## C$_{16}$H$_{21}$NO$_2$ (P2$_1$)
r2SCAN+rVV10 results
volume per atom: 8 Å^3/atom

## potassium barium protactinium oxide K$_4$Ba$_3$PaO$_8$ (C2/m)
DFT (r2SCAN) results
total spin moment (SOC included): 0.99 μB per formula unit